Computed values

## scandium dodecaboride in Fm$\bar{3}$m, No. 225
r2SCAN results
perceptual lightness L*: 65
CIELAB red-green coordinate a*: -2
b* (CIELAB color): -5
C* (CIELAB color): 5

## Y$_{4}$Te$_{5}$Se in C2/m, No. 12
r2SCAN+rVV10 results
perceptual lightness L*: 68
CIELAB red-green coordinate a*: -2
b* (CIELAB color): 2
C* (CIELAB color): 3

## BaYCo4P4 in P4/mmm
r2SCAN results
perceptual lightness L*: 72
CIELAB red-green coordinate a*: 0.00
b* (CIELAB color): 8
C* (CIELAB color): 8

## SrCa$_{2}$Ga$_{2}$Al$_{2}$ in R$\bar{3}$m, No. 166
r2SCAN results
perceptual lightness L*: 83
CIELAB red-green coordinate a*: -2
b* (CIELAB color): 5
C* (CIELAB color): 6

## CuAg2 in I4/mmm
r2SCAN results
perceptual lightness L*: 93
CIELAB red-green coordinate a*: 2
b* (CIELAB color): 10
C* (CIELAB color): 10

## AgSnGeS$_{4}$ in Imma, No. 74
r2SCAN results
perceptual lightness L*: 59
CIELAB red-green coordinate a*: 0.00
b* (CIELAB color): -1
C* (CIELAB color): 1

## BaMgPt$_{2}$In in I$\bar{4}$m2, No. 119
r2SCAN results
perceptual lightness L*: 74
CIELAB red-green coordinate a*: 9
b* (CIELAB color): 4
C* (CIELAB color): 10

## Bi2AlAu3 in Pm, no. 6
r2SCAN results
perceptual lightness L*: 89
CIELAB red-green coordinate a*: 0.00
b* (CIELAB color): 1
C* (CIELAB color): 1

## Nb2Ni3Ga in Fmmm
r2SCAN results
perceptual lightness L*: 82
CIELAB red-green coordinate a*: -1
b* (CIELAB color): 0.00
C* (CIELAB color): 1

## Ni5Zn2As in I4/mmm
r2SCAN results
perceptual lightness L*: 81
CIELAB red-green coordinate a*: 1
b* (CIELAB color): 12
C* (CIELAB color): 12

## MoNiB$_{2}$ in P2$_{1}$/m, No. 11
r2SCAN results
perceptual lightness L*: 77
CIELAB red-green coordinate a*: 2
b* (CIELAB color): 2
C* (CIELAB color): 3

## Pd$_{9}$ZnSb$_{2}$ in P4/mmm, No. 123
r2SCAN results
perceptual lightness L*: 84
CIELAB red-green coordinate a*: -2
b* (CIELAB color): 0.00
C* (CIELAB color): 2

## Sc5NiAl4 in P4/mmm
r2SCAN results
perceptual lightness L*: 79
CIELAB red-green coordinate a*: 0.00
b* (CIELAB color): 4
C* (CIELAB color): 4

## Mg$_{2}$Ir$_{5}$SiB$_{2}$ in P4/mbm, No. 127
r2SCAN results
perceptual lightness L*: 72
CIELAB red-green coordinate a*: -1
b* (CIELAB color): -1
C* (CIELAB color): 2

## MgZn$_{10}$Ga$_{2}$ in Fmmm, No. 69
r2SCAN results
perceptual lightness L*: 94
CIELAB red-green coordinate a*: 0.00
b* (CIELAB color): 0.00
C* (CIELAB color): 0.00

## Y$_{3}$RhIr$_{2}$Zn$_{3}$ in P$\bar{6}$2m, No. 189
r2SCAN results
perceptual lightness L*: 80
CIELAB red-green coordinate a*: 1
b* (CIELAB color): -2
C* (CIELAB color): 2